Computed values

HfTiO4 (space group P-421m), +1.6% biaxial strain in the (001) plane by DFT-PBEsol (remark: doubtful) → lowest optical phonon at the zone centre (negative if imaginary) -55.82 cm⁻¹
intermetallic RhCu2Al3 (space group P-3m1, no. 164) by PET-OMat-S (machine-learned potential) → lowest optical phonon at the zone centre (negative if imaginary) 104.0 cm⁻¹
PbCu2GeO4 (space group I222) by MACE-MPA-0 (machine-learned potential) → lowest optical phonon at the zone centre (negative if imaginary) -44.39 cm⁻¹
tungsten hafnium oxide (WHf3O8) (space group Immm, no. 71) by PET-OMat-S (machine-learned potential) → lowest optical phonon at the zone centre (negative if imaginary) -320.5 cm⁻¹
Ti4InN2S (space group P-6m2, no. 187) by HSEsol → lowest optical phonon at the zone centre (negative if imaginary) 84.50 cm⁻¹
C6H22Br4N2Sn (space group P-1), at 3 GPa by r²SCAN+D3(BJ) → lowest optical phonon at the zone centre (negative if imaginary) 41.28 cm⁻¹
trinickel boride (Ni3B) (space group I-42m, no. 121) by MACE-MPA-0 (machine-learned potential) → lowest optical phonon at the zone centre (negative if imaginary) -57.08 cm⁻¹
BaNiTe2O8 (space group R-3) by SevenNet-0 (machine-learned potential) → lowest optical phonon at the zone centre (negative if imaginary) 57.05 cm⁻¹
intermetallic HfPt7 (space group I4/mmm, no. 139) by GFN1-xTB (tight binding) → lowest optical phonon at the zone centre (negative if imaginary) 51.19 cm⁻¹
Ca2Pd2Zn (space group Immm) by MACE-MPA-0 (machine-learned potential) → lowest optical phonon at the zone centre (negative if imaginary) 82.73 cm⁻¹
Bi2SbS4 (space group Imma, no. 74) by hybrid DFT (HSE06) → lowest optical phonon at the zone centre (negative if imaginary) -180.2 cm⁻¹
strontium copper hydride (SrCuH4) (space group I4/mcm, no. 140) by SevenNet-0 (machine-learned potential) → lowest optical phonon at the zone centre (negative if imaginary) -304.5 cm⁻¹
In2Al3P4Sb (space group Cm, no. 8) by PET-MAD-S 1.6 (machine-learned potential) → lowest optical phonon at the zone centre (negative if imaginary) 56.73 cm⁻¹
intermetallic AgInAl5 (space group P4/mmm, no. 123) by PET-MAD-S 1.6 (machine-learned potential) → lowest optical phonon at the zone centre (negative if imaginary) 43.45 cm⁻¹
Cs3NaPd2H4 (space group Amm2) by DFT (r2SCAN) → lowest optical phonon at the zone centre (negative if imaginary) -122.1 cm⁻¹
intermetallic PtPd3Ni4 (space group I4/mmm, no. 139) by EAM (force field) → lowest optical phonon at the zone centre (negative if imaginary) 95.01 cm⁻¹